First-principles data

formula & symmetry & system & method & remark & result \\
\hline
lanthanum yttrium copper sulfide LaYCu$_{2}$S$_{4}$ & P-3m1 & +1.5% biaxial strain in (11-20), no Poisson relaxation & DFT-r2SCAN & - & E$_{strain}$ 6.042 meV atom⁻¹; avg. in-plane stress (+ = tension) 2.266 GPa \\
intermetallic FeRh$_{3}$Al$_{2}$ & P4/mmm & uniaxial [100] strain of -3% & SevenNet-l3i5 (machine-learned potential) & - & E$_{strain}$ 3.155 meV atom⁻¹; axial stress under uniaxial loading (tensile positive) -2.675 GPa \\
GaAlSeS & P3m1 & (0001) biaxial strain, ε = -3% & r2SCAN+D3(BJ) & - & E$_{strain}$ 19.10 meV atom⁻¹; avg. in-plane stress (+ = tension) -4.556 GPa \\
calcium lead hafnium oxide CaPbHf$_{2}$O$_{6}$ & Imm2 & (100) biaxial strain, ε = +2% & DFT-PBEsol & - & E$_{strain}$ 10.39 meV atom⁻¹; avg. in-plane stress (+ = tension) 6.096 GPa \\
barium platinum oxide Ba$_{3}$PtO$_{4}$ & I4/mmm & (001) biaxial strain, ε = +0.5% & DFT (LDA) & - & E$_{strain}$ 0.944 meV atom⁻¹; avg. in-plane stress (+ = tension) 1.725 GPa \\
Li3NbS3Te & R3m & -1% biaxial strain in the (0001) plane & TM & doubtful: the cell isn't fully relaxed & E$_{strain}$ -0.656 meV atom⁻¹; avg. in-plane stress (+ = tension) -0.221 GPa \\
PbO (plumbous oxide) & Imm2 & +1.6% biaxial strain in (001), no Poisson relaxation & TPSS & - & E$_{strain}$ 3.017 meV atom⁻¹; avg. in-plane stress (+ = tension) 1.661 GPa \\
intermetallic LiZrPtGa & F-43m & (001) biaxial strain, ε = +1.5% & PET-MAD-S 1.6 (machine-learned potential) & - & E$_{strain}$ 2.001 meV atom⁻¹; avg. in-plane stress (+ = tension) 1.454 GPa \\
zinc-blende Si$_{0.5}$Ge$_{0.5}$ & - & uniaxial [001] strain of +2.4% & Tersoff (force field) & - & E$_{strain}$ 4.139 meV atom⁻¹; axial stress under uniaxial loading (tensile positive) 2.621 GPa \\
barium titanium arsenide BaTiAs$_{2}$ & P6$_{3}$/mmc & (0001) biaxial strain, ε = +3.6% & SevenNet-0 (machine-learned potential) & - & E$_{strain}$ 13.96 meV atom⁻¹; avg. in-plane stress (+ = tension) 2.413 GPa \\
lithium silver chloride Li$_{4}$AgCl$_{5}$ & R3m & uniaxial [1-100] strain of +1% & PET-MAD-S 1.6 (machine-learned potential) & - & E$_{strain}$ 0.107 meV atom⁻¹; axial stress under uniaxial loading (tensile positive) 0.182 GPa \\
lanthanum zirconium cobalt silicide LaZrCo$_{2}$Si$_{2}$ & P-3m1 & -3% biaxial strain in (0001), no Poisson relaxation & SevenNet-l3i5 (machine-learned potential) & - & E$_{strain}$ 33.30 meV atom⁻¹; avg. in-plane stress (+ = tension) -10.68 GPa \\
Zn$_{2}$Hg$_{4}$Se$_{5}$Te & P3m1 & +3% biaxial strain in (10-10), no Poisson relaxation & HISS & - & E$_{strain}$ 19.01 meV atom⁻¹; avg. in-plane stress (+ = tension) 3.371 GPa \\
GaO & Imm2 & -0.5% uniaxial strain along [010] & MACE-MPA-0 (machine-learned potential) & - & E$_{strain}$ 0.118 meV atom⁻¹; axial stress under uniaxial loading (tensile positive) -0.480 GPa \\
ZnCdSn$_{2}$P$_{3}$As & P1 & (001) biaxial strain, ε = +2% & MACE-MPA-0 (machine-learned potential) & - & E$_{strain}$ 4.227 meV atom⁻¹; avg. in-plane stress (+ = tension) 1.336 GPa \\
BeZn4Se3Te2 & Imm2 & -1% uniaxial strain along [010] & PET-OMat-S (machine-learned potential) & - & E$_{strain}$ 0.567 meV atom⁻¹; axial stress under uniaxial loading (tensile positive) -0.754 GPa \\
cobalt gallium germanide Co$_{4}$Ga$_{3}$Ge & P4/mmm & uniaxial [110] strain of -0.5% & PET-OMat-S (machine-learned potential) & - & E$_{strain}$ 0.127 meV atom⁻¹; axial stress under uniaxial loading (tensile positive) -0.648 GPa \\
intermetallic MnPt$_{5}$ & Cmmm & (010) biaxial strain, ε = +1% & HISS & doubtful & E$_{strain}$ 2.902 meV atom⁻¹; avg. in-plane stress (+ = tension) 2.811 GPa \\
intermetallic Sr$_{2}$PdCu & R3m & -3% biaxial strain in (11-20), no Poisson relaxation & CHGNet 0.3.0 (machine-learned potential) & - & E$_{strain}$ 8.555 meV atom⁻¹; avg. in-plane stress (+ = tension) -1.558 GPa \\
MgO & Fm-3m & +2% uniaxial strain along [001], other dimensions held & DFT (LDA) & - & E$_{strain}$ 3.363 meV atom⁻¹; axial stress under uniaxial loading (tensile positive) 5.753 GPa \\
AlNbO4 & P2/c & +2% biaxial strain in the (100) plane, other dimensions held & DFT-r2SCAN & - & E$_{strain}$ 12.04 meV atom⁻¹; avg. in-plane stress (+ = tension) 9.257 GPa \\
cubic antiperovskite Ca3GeO & Pm-3m & +0.75% uniaxial strain along [001] & BEEF-vdW & - & E$_{strain}$ 0.356 meV atom⁻¹; axial stress under uniaxial loading (tensile positive) 0.777 GPa \\
MgCN$_{2}$ (magnesium carbodiimide) & R-3m & (0001) biaxial strain, ε = -1% & DFT-PBEsol & - & E$_{strain}$ 1.374 meV atom⁻¹; avg. in-plane stress (+ = tension) -1.827 GPa \\
PtS (platinous sulfide) & P4$_{2}$/mmc & uniaxial [100] strain of +2% & DFT-PBEsol & - & E$_{strain}$ 3.456 meV atom⁻¹; axial stress under uniaxial loading (tensile positive) 3.041 GPa \\
Cd$_{4}$HgSeTe$_{4}$ & I-4 & uniaxial [110] strain of -2.4% & DFT-PBEsol & - & E$_{strain}$ 1.904 meV atom⁻¹; axial stress under uniaxial loading (tensile positive) -0.753 GPa \\
ordered MgS$_{0.4}$Te$_{0.6}$ & I-4m2 & +3.6% shear deformation between [110] and [001] & OFR2 & - & E$_{strain}$ 2.205 meV atom⁻¹; τ 0.719 GPa \\
BeSe (beryllium selenide) & P4$_{2}$/mnm & uniaxial [001] strain of -1% & PET-MAD-S 1.6 (machine-learned potential) & - & E$_{strain}$ 0.728 meV atom⁻¹; axial stress under uniaxial loading (tensile positive) -1.360 GPa \\
lithium scandium tantalum oxide LiSc$_{2}$TaO$_{6}$ & R3 & (0001) biaxial strain, ε = +2.25% & DFT-PBEsol & - & E$_{strain}$ 10.99 meV atom⁻¹; avg. in-plane stress (+ = tension) 6.702 GPa \\
In3Al2As5 & R3m & +3% uniaxial strain along [0001] & DFT-PBEsol & - & E$_{strain}$ 7.322 meV atom⁻¹; axial stress under uniaxial loading (tensile positive) 3.001 GPa \\
potassium zinc antimonide K$_{4}$ZnSb$_{2}$ & R-3m & (10-10) biaxial strain, ε = +1% & DFT-r2SCAN & - & E$_{strain}$ 0.841 meV atom⁻¹; avg. in-plane stress (+ = tension) 0.311 GPa \\
PbO$_{2}$ (plumbic oxide) & C2/m & uniaxial [010] strain of +1% & DFT-r2SCAN & - & E$_{strain}$ 0.729 meV atom⁻¹; axial stress under uniaxial loading (tensile positive) 1.538 GPa \\
zinc nitride ZnN$_{6}$ & P2$_{1}$/c & (100) biaxial strain, ε = +1.5% & r2SCAN+rVV10 & - & E$_{strain}$ 0.752 meV atom⁻¹; avg. in-plane stress (+ = tension) 0.536 GPa \\